Computed values

With LAK, we obtain for Ru4As6BiP (space group Cm) (remark: doubtful) a hole mass (harmonic mean over directions) of 0.299 m_e.
With PBEsol, we obtain for hexagonal B2Hf an energy of formation of -1.08 eV per atom. When it is measured, the formation enthalpy is -80 kcal/mol (298 K).
Calculations on CoPdSn4 (space group P4/mmm) with LDA yield an energy of formation of -0.31 eV per atom.
With r2SCAN+rVV10, we obtain for NaRbTe (space group F-43m, No. 216) (remark: doubtful) a hole mass (harmonic mean over directions) of 8.904 m_e.
Calculations on ordered Ba1.5Sr0.5CoPdN (space group Fmmm, No. 69) with r2SCAN yield a density of 6.414 g/cm³, a mean distance to the nearest neighbour of 2.485 Å, a lattice constant a of 6.982 Å, a lattice constant b of 11.16 Å, a lattice constant c of 11.40 Å and a mean distance from Sr to its 2 nearest neighbours of 2.729 Å.
With HSE06+D3(BJ), we obtain for Se6Ti2V (space group R-3, No. 148) a volume of 19.8 Å³ per atom.
With r2SCAN+rVV10, we obtain for AsBiLu2O8 (space group C2, No. 5) (ε_biax = +1.2% in the (001) plane) (remark: doubtful: the cells may differ in a second way, such as a distortion that only some of them made, so their differences needn't come from the stated change) a volume of 12.0 Å³ per atom.
With PBEsol, we obtain for AsAuCa (space group P-62m, No. 189) an energy of formation of -0.85 eV per atom.
Calculations on MnPd2Pb (space group Fm-3m) (-1.2% biaxial strain in the (001) plane) with r2SCAN+SOC yield a density of states within about 0.2 eV of the Fermi level of 0.444 states/eV per atom, a largest spin moment on one atom of 4.229 μB and a largest orbital moment on one atom, in size of 0.008 μB.
With WC, we obtain for Cs3FO4Te (space group P-43m, No. 215) (ε_biax = +1.5% in the (111) plane) a calculated band gap of 3.25 eV.
Calculations on Cd2S3Se3Zn4 (space group P3m1, No. 156) with PBEsol yield a volume of 22.5 Å³ per atom.
Calculations on Al2CoYZn (space group I4mm, No. 107) with r2SCAN yield a volume of 17.2 Å³ per atom.
With rVV10, we obtain for PdTa2 (space group P4/nmm, No. 129) a density of states within about 0.2 eV of the Fermi level of 0.824 states/eV per atom.
With MACE-MPA-0 (machine-learned potential), we obtain for Al3Cu2NiZr3 (space group P-62m, No. 189) (remark: without LO-TO splitting) a top optical phonon of 308 cm⁻¹.
Calculations on HfNaS2 (space group R-3m, No. 166) with PET-MAD-S 1.6 (machine-learned potential) yield an energy of formation of -1.68 eV per atom.
With HSE06, we obtain for Cd3Mg3Se5Te (space group P3m1, No. 156) a lattice constant a of 4.340 Å, a lattice constant c of 21.10 Å, a density of 4.500 g/cm³, a mean distance to the nearest neighbour of 2.623 Å, a shortest distance from Se to its first shell of neighbours of 2.579 Å and a longest distance from Se to its first shell of neighbours of 2.664 Å.
Calculations on MoV2 (space group Fd-3m, No. 227) with mBEEF yield a calculated band gap of 0.00 eV.
Calculations on CsSe4TlY2 (space group P-6m2, No. 187) with r2SCAN yield a mean electron mass of 0.69 electron masses.
Calculations on ZnAl2SnN4 (space group I-4) with r2SCAN yield a mean electron mass of 0.23 electron masses.
With r2SCAN, we obtain for AsAuCuO4 (space group I-4, No. 82) a volume of 13.1 Å³ per atom.
With r2SCAN, we obtain for NaO6Pb2Sc (space group R3, No. 146) (ε_biax = -0.5% in the (10-10) plane) a lattice constant c of 14.67 Å, a density of 7.272 g/cm³, a mean distance to the nearest neighbour of 2.126 Å, a shortest distance from Pb to its first shell of neighbours of 2.120 Å, a longest distance from Pb to its first shell of neighbours of 2.283 Å and a strain normal to the (10-10) plane of 0.434 %.
With PET-OMAD-S (machine-learned potential), we obtain for ordered Sn0.25Ge0.5Si0.25O2 (space group Cmmm, No. 65) a lowest optical phonon at the zone centre (negative if imaginary) of 130.1 cm⁻¹, a mean lattice thermal conductivity at 300 K of 21.65 W/(m K) and a mean lattice thermal conductivity at 300 K with a single isotope of each element of 22.45 W/(m K).
Calculations on AlIn3N7Sc3 (space group R3m, No. 160) with PBEsol yield a volume of 11.4 Å³ per atom.
Calculations on In2RhY (space group Cmcm, No. 63) (+1.6% biaxial strain in (100), no Poisson relaxation) with PBEsol (remark: without LO-TO splitting) yield a top optical phonon of 174 cm⁻¹.